Computed values

| Compound | Case | Method | Remark | Result |
|---|---|---|---|---|
| reaction of SiH2(SiH3)-SiH3 with H2O2/NH3 in water (Si-Si bond oxidation, silicon cluster model) | microsolvated by 3 additional waters, 1 M etchant with its components preassociated, oxidation via a stepwise route | ωB97M-V/SMD//B3LYP-D4 | this method missed its lab check; the change with temperature is unreliable | overall free-energy barrier ΔG‡ (80 °C, largest climb from the reactants or any earlier minimum) 95.9 kJ/mol; base-10 logarithm of the per-bond Eyring rate in s⁻¹ at 80 °C and a pre-associated etchant concentration of 1 mol L⁻¹ -1.3 |
| the aqueous cleavage of the Si-N bond of Si(NHSiH3)3-NH2 (a cluster model of silicon nitride) by HO2⁻ (keeping its O-O bond) | 3 further explicit waters, etchant at 1 mol/L, associative path | ωB97M-V/SMD//B3LYP-D4 | this method missed its lab check; the change with temperature is unreliable; ωB97M-V's Si-N barriers are far below those from measured etch rates | overall free-energy barrier ΔG‡ (80 °C, largest climb from the reactants or any earlier minimum) 63.3 kJ/mol; common logarithm of the transition-state theory (TST) rate per bond per second in 1 molar etchant at 80 °C 3.5 |
| the aqueous cleavage of the Si-N bond of Si(NHSiH3)(NH2)2-NHSiH3 (a cluster model of silicon nitride) by HF with H3O⁺ | 3 further explicit waters, etchant at 1 mol/L, its parts already together, associative path | ωB97M-V/SMD//B3LYP-D4 | this method missed its lab check; the change with temperature is unreliable; probably overstates the barrier, as another protonated group would leave first; ωB97M-V's Si-N barriers are far below those from measured etch rates | overall free-energy barrier ΔG‡ (80 °C, largest climb from the reactants or any earlier minimum) 56.9 kJ/mol; base-10 logarithm of the per-bond Eyring rate in s⁻¹ at 80 °C and a pre-associated etchant concentration of 1 mol L⁻¹ 4.4 |
| aqueous Ge–Si oxidation reaction between H2O2 and the Ge(SiH3)(OH)2–SiH3 molecular cluster model of SiGe | 1 further explicit water, etchant at 1 mol/L, multistep oxidation | ωB97M-V/SMD//B3LYP-D4 | this method missed its lab check; the change with temperature is unreliable; ωB97M-V's barriers for Ge and SiGe are far above those from measured etch rates | overall free-energy barrier ΔG‡ (80 °C, largest climb from the reactants or any earlier minimum) 109.5 kJ/mol; common logarithm of the transition-state theory (TST) rate per bond per second in 1 molar etchant at 80 °C -3.3 |
| the aqueous cleavage of the Si-N bond of SiCl(OH)2-NHSiH3 (a cluster model of nitride with leftover Cl) by acid hydrolysis with H3O⁺ | 3 further explicit waters, etchant at 1 mol/L, associative path | ωB97M-V/SMD//B3LYP-D4 | this method missed its lab check; the change with temperature is unreliable; ωB97M-V's Si-N barriers are far below those from measured etch rates | overall free-energy barrier ΔG‡ (80 °C, largest climb from the reactants or any earlier minimum) 65.0 kJ/mol; common logarithm of the transition-state theory (TST) rate per bond per second in 1 molar etchant at 80 °C 3.2; overall free-energy barrier ΔG‡ (160 °C, largest climb from the reactants or any earlier minimum) 80.7 kJ/mol; common logarithm of the transition-state theory (TST) rate per bond per second in 1 molar etchant at 160 °C 3.2 |
| the aqueous cleavage of the Si-N bond of Si(NH2)F2-NHSiH3 (a cluster model of silicon nitride) by acid hydrolysis with H3O⁺ | 3 further explicit waters, etchant at 1 mol/L, associative path | ωB97M-V/SMD//B3LYP-D4 | this method missed its lab check; the change with temperature is unreliable; probably overstates the barrier, as another protonated group would leave first; ωB97M-V's Si-N barriers are far below those from measured etch rates | overall free-energy barrier ΔG‡ (80 °C, largest climb from the reactants or any earlier minimum) 47.0 kJ/mol; common logarithm of the transition-state theory (TST) rate per bond per second in 1 molar etchant at 80 °C 5.9; overall free-energy barrier ΔG‡ (160 °C, largest climb from the reactants or any earlier minimum) 60.4 kJ/mol; common logarithm of the transition-state theory (TST) rate per bond per second in 1 molar etchant at 160 °C 5.7 |
| attack of an F⁻ ion on GeH(GeH3)2–H (a cluster mimicking germanium) with Ge–H bond cleavage under aqueous conditions | no further explicit waters, etchant at 1 mol/L, direct path with no adduct | ωB97M-V/SMD//B3LYP-D4 | this method missed its lab check; the change with temperature is unreliable; rough, as its top isn't a saddle; with so few waters the separated reactants lie too high, so the etchant seems too reactive; ωB97M-V's barriers for Ge and SiGe are far above those from measured etch rates | overall free-energy barrier ΔG‡ (80 °C, largest climb from the reactants or any earlier minimum) 117.0 kJ/mol; common logarithm of the transition-state theory (TST) rate per bond per second in 1 molar etchant at 80 °C -4.4 |
| cleavage of the Si-N bond in SiF3-N(SiH3)2 (a Si3N4 model cluster) by aqueous F⁻ | associative pathway, 3 additional explicit waters, etchant concentration 1 mol/L | ωB97M-V/SMD//B3LYP-D4 | this method missed its lab check; the change with temperature is unreliable; ωB97M-V's Si-N barriers are far below those from measured etch rates | overall free-energy barrier ΔG‡ (80 °C, largest climb from the reactants or any earlier minimum) 63.9 kJ/mol; common logarithm of the transition-state theory (TST) rate per bond per second in 1 molar etchant at 80 °C 3.4 |
| the aqueous oxidation of the Si-Si bond of SiH(OSiH3)2-SiH3 (a cluster model of silicon's native oxide) by HO2⁻ | 3 further explicit waters, etchant at 1 mol/L, multistep oxidation | ωB97M-V/SMD//B3LYP-D4 | this method missed its lab check; the change with temperature is unreliable | overall free-energy barrier ΔG‡ (80 °C, largest climb from the reactants or any earlier minimum) 37.8 kJ/mol; common logarithm of the transition-state theory (TST) rate per bond per second in 1 molar etchant at 80 °C 7.3 |
| aqueous cleavage of the Si-Cl bond of Si(OSiH3)(OH)2-Cl (a cluster model of SiO2 with leftover Cl) by HF | associative pathway, 3 additional explicit waters, etchant concentration 1 mol/L | ωB97M-V/SMD//B3LYP-D4 | this method missed its lab check; the change with temperature is unreliable | overall free-energy barrier ΔG‡ (80 °C, largest climb from the reactants or any earlier minimum) 53.6 kJ/mol; common logarithm of the transition-state theory (TST) rate per bond per second in 1 molar etchant at 80 °C 4.9 |
| breaking of the silicon–silicon bond in SiH2(OH)-Si(SiH3)(GeH3)2 (a molecular model of SiGe) by reaction with liquid water | microsolvated by 3 additional waters, in pure water, direct adduct-free channel | ωB97M-V/SMD//B3LYP-D4 | this method missed its lab check; the change with temperature is unreliable | overall free-energy barrier ΔG‡ (80 °C, largest climb from the reactants or any earlier minimum) 93.5 kJ/mol; per-bond log10 TST rate (rate in s⁻¹) in water alone at T = 80 °C -1.0; overall free-energy barrier ΔG‡ (160 °C, largest climb from the reactants or any earlier minimum) 108.5 kJ/mol; per-bond log10 TST rate (rate in s⁻¹) in water alone at T = 160 °C -0.1 |
| attack of HF2⁻, accompanied by NH4⁺, that cleaves the Si–O bond of Si(OSiH3)(OH)2-OSiH3 (a molecular model of SiO2) in water | associative route in 1 M pre-associated etchant with 3 extra explicit solvent waters | ωB97M-V/SMD//B3LYP-D4 | this method missed its lab check; the change with temperature is unreliable | overall free-energy barrier ΔG‡ (80 °C, largest climb from the reactants or any earlier minimum) 66.9 kJ/mol; base-10 logarithm of the per-bond Eyring rate in s⁻¹ at 80 °C and a pre-associated etchant concentration of 1 mol L⁻¹ 3.0 |
| the aqueous cleavage of the Si-O bond of Si(CH3)3-OSiH3 (a cluster model of a low-k organosilicate) by H2PO4⁻ | 3 further explicit waters, etchant at 1 mol/L, direct path with no adduct | ωB97M-V/SMD//B3LYP-D4 | this method missed its lab check; the change with temperature is unreliable | overall free-energy barrier ΔG‡ (80 °C, largest climb from the reactants or any earlier minimum) 125.7 kJ/mol; common logarithm of the transition-state theory (TST) rate per bond per second in 1 molar etchant at 80 °C -5.7; overall free-energy barrier ΔG‡ (160 °C, largest climb from the reactants or any earlier minimum) 141.2 kJ/mol; common logarithm of the transition-state theory (TST) rate per bond per second in 1 molar etchant at 160 °C -4.1 |
| Mo–O bond-breaking reaction with two HF in aqueous etching of MoO3, modeled by the MoO2(OH)-OMoO2OH cluster | route starting with metal binding of the new group, in 1 M pre-associated etchant with 3 extra explicit solvent waters | ωB97M-V/SMD//B3LYP-D4 | this method missed its lab check; the change with temperature is unreliable; the metal has fewer neighbors than in many solids, so may react far more easily than its film; the metal may hold too few waters; ωB97M-V's barriers on metals are below measured ones; forms with a further bridge, which can be much lower, were left out | overall free-energy barrier ΔG‡ (80 °C, largest climb from the reactants or any earlier minimum) 51.7 kJ/mol; base-10 logarithm of the per-bond Eyring rate in s⁻¹ at 80 °C and a pre-associated etchant concentration of 1 mol L⁻¹ 5.2 |
| aqueous Si-Ge scission with HF as the etching species (SiH2(OH)-Ge(GeH3)3 cluster for SiGe) | associative pathway, 3 additional explicit waters, etchant concentration 1 mol/L | ωB97M-V/SMD//B3LYP-D4 | this method missed its lab check; the change with temperature is unreliable; ωB97M-V's barriers for Ge and SiGe are far above those from measured etch rates | overall free-energy barrier ΔG‡ (80 °C, largest climb from the reactants or any earlier minimum) 66.1 kJ/mol; common logarithm of the transition-state theory (TST) rate per bond per second in 1 molar etchant at 80 °C 3.1 |
| the aqueous cleavage of the Ge-H bond of GeH(GeH3)(OH)-H (a cluster model of germanium) by HF | 3 further explicit waters, etchant at 1 mol/L, direct path with no adduct | ωB97M-V/SMD//B3LYP-D4 | this method missed its lab check; the change with temperature is unreliable; ωB97M-V's barriers for Ge and SiGe are far above those from measured etch rates | overall free-energy barrier ΔG‡ (80 °C, largest climb from the reactants or any earlier minimum) 133.8 kJ/mol; common logarithm of the transition-state theory (TST) rate per bond per second in 1 molar etchant at 80 °C -6.9 |